glassy InGaZnO₄, O atom (bonded to 1 In and 2 Ga; 2.88 Å from the defect) at an O vacancy holding one H (charge -1; as H on metal; the missing O was bonded to 1 Ga and 3 Zn; nearest metals Zn at 1.8 Å, Zn at 1.9 Å, Zn at 2.0 Å, Ga at 3.0 Å and In at 3.3 Å)
functional: LAK on r2SCAN geometries
remark: such values missed their lab check; a learned potential made the glass; it may ionize in a larger cell; metals trap two of the electrons, and in HSE06 such forms are almost never as stable as charge +1
C_Q (e²qQ/h) of ¹⁷O: 5.46 MHz